Computed values

## MoF6/Cu(111), clean surface, intact molecule, surface coverage 1.14 nm^-2
r2SCAN+rVV10 results
deformation energy of the surface: 0.06 eV
deformation energy of the adsorbate: 0.95 eV
interaction energy of the deformed adsorbate and surface: -2.56 eV
nonlocal dispersion term of the adsorption energy: -0.35 eV

## the aqueous cleavage of the Si-O bond of Si(OSiH3)F2-OSiH3 (a cluster model of SiO2) by H2O2 (keeping its O-O bond), 3 further explicit waters, etchant at 1 mol/L, associative path
ωB97M-V/SMD//B3LYP-D4 results
remark: this method missed its lab check; the change with temperature is unreliable
Gibbs energy barrier at 80 °C (largest rise from the reactants or any minimum reached first): 83.4 kJ/mol
log10 of the Eyring rate per bond in s⁻¹ (80 °C, 1 mol/L of etchant): 0.5

## α-Al2O3 (R-3c), bromine replacing oxygen (Br_{O}), q = +1, defect density 1×10²⁰ cm⁻³, without phonon-carrier scattering, orientational average
r2SCAN + T-matrix and Boltzmann transport results
remark: this method missed its lab check on dopants that give free carriers
lattice thermal conductivity at 300 K (with only the defect's mass change): 32.4 W/(m K)

## TaC (Fm-3m), Ag on Ta's site
RPBE on r2SCAN geometries results
remark: not checked against measurements
solution energy (against bulk Ag and bulk Ta): 5.57 eV

## Si DB (Si2O≡Si•) near the Si(001)/nitrided SiO2/HfO2 interface, 0.4 Å into the Si from interface 1, the upper (001) face of Si against SiO2, total charge 0, reaction: Si• + H2 → Si-H + H
DFT-r2SCAN results
remark: one path at one site in one model; the released atom ends up bonded, not free; only H's modes are counted; the same calculation in HSE06 missed its lab check
zero-point correction to the forward barrier (with hydrogen): -0.130 eV
zero-point correction to the forward barrier (with deuterium): -0.092 eV
zero-point correction to the reverse barrier (with hydrogen): -0.210 eV
zero-point correction to the reverse barrier (with deuterium): -0.148 eV
zero-point correction to the reaction energy (with hydrogen): 0.080 eV
zero-point correction to the reaction energy (with deuterium): 0.057 eV

## transition state in the aqueous cleavage of the Si-H bond of SiH(SiH3)2-H (a cluster model of silicon) by H3PO4, 3 further explicit waters, etchant at 1 mol/L, direct path with no adduct; at this point: Si-O forms, Si-H breaks and 2 H transfers
B3LYP-D4/C-PCM results
Si-H distance (bond to the leaving group): 1.752 Å
magnitude of the imaginary frequency: 852 cm-1
Si-O distance (forming bond): 1.861 Å
angle between the forming bond and the bond to the leaving group: 178 degrees

## amorphous oxide of Ga and Zn in the atomic ratio 2:1, Ga atom (bonded to 5 O; 3.25 Å from the defect) at an O vacancy holding one H (charge +1; as H on metal; the missing O was bonded to 3 Ga; nearest metals Ga at 1.9 Å, Ga at 2.4 Å, Ga at 2.6 Å, Ga at 3.0 Å and Zn at 3.3 Å)
DFT-r2SCAN results
remark: not checked against measurements; a learned potential made the glass; includes a lasting rearrangement of the glass; without the cell's charged background, about 0.2 eV higher per unit of positive charge; with the core hole its sign may differ
initial-state Ga 1s binding-energy shift (relative to its element's mean in the defect-free film): -0.54 eV
initial-state Ga 1s binding-energy shift (relative to the same atom without the defect): -0.38 eV

## bare Ru(0001) vs. methylated amorphous SiO2 standing in for SiOCH, σ(Si-CH3) = 2.8 nm⁻², σ(OH) = 1.4 nm⁻², initial uptake of RuO4 after the inhibitor acetylacetone (enol) (100 Pa; a layer with a one-molecule gap in each cell wherever it stays), precursor pressure of 10 Pa
transition-state theory on rev-vdW-DF2//r2SCAN+rVV10 (no better than guessing on published processes) results
remark: this method missed its lab check on sticking probabilities; first steps on ideal surfaces, not a film's selectivity; one patch of a glass that a learned potential made; the slab may have a lower form; this approach missed its lab check on selectivity; uptake on Ru(0001) may be too high; uptake on SiOCH may be too low
log10 of the uptake rate on Ru(0001) over that on SiOCH (150 °C): 13.8
log10 of the uptake rate on Ru(0001) over that on SiOCH (250 °C): 11.9
log10 of the uptake rate on Ru(0001) over that on SiOCH (350 °C): 10.6